8-formula-unit perovskite BaTiO3 cell containing 1 Bi and 1 Li in place of Ba atoms, stress-free P4mm structure, most stable ordering found, pseudocubic frame with a ≤ b ≤ c | PBEsol on r2SCAN+rVV10 geometries (remark: not checked against measurements) | mean Born effective charge of Bi along a 4.85 e | mean Born effective charge of Bi along b 4.85 e | mean Born effective charge of Bi along c 3.56 e | mean Born effective charge of Ti along a 6.50 e | mean Born effective charge of Ti along b 6.50 e | mean Born effective charge of Ti along c 5.10 e